We ran r2SCAN meta-GGA on a neutral hafnium monovacancy (V_{Hf}) in rock-salt hafnium carbide (space group No. 225) (cell size N_atoms = 32) and found that its average displacement of first-nearest-neighbor atoms away from the defect site is 0.103 Å and its maximum host-atom displacement Δr_max is 0.103 Å.